First-principles data

[HSE06 ΔSCF on r2SCAN+rVV10 geometries] clean bixbyite In2O3(111) surface, surface In atom (bonded to 5 O, and to Cl of the adsorbate; 0.9 Å below the adsorbate-free surface's top heavy atom; one of 2 alike) beside reacted TiCl4 (split into Cl3Ti (on In and O) and Cl (on In)), 0.56 nm⁻² coverage (remark: its lab check passed, but had no case like this; other products may be lower): core-level In 3d5/2 binding-energy shift (relative to the substrate's own line) = 0.31 eV